{"formula": "Si2Ti", "sg": "Cmcm, no. 63", "case": "Br bound to the Ti vacancy, bromine with 8 Si in its first coordination shell", "xc": "r2SCAN+rVV10 on rescaled r2SCAN geometries", "remark": "not checked against measurements; the lowest interstitial has a host atom off its site, which may take a high barrier to reach", "binding energy of interstitial bromine to the vacancy excluding ZPE (positive for attraction) [eV]": 3.15, "zero-point-corrected vacancy binding energy E_bind of interstitial Br (ZPE from r2SCAN, positive when binding is favorable) [eV]": 3.15}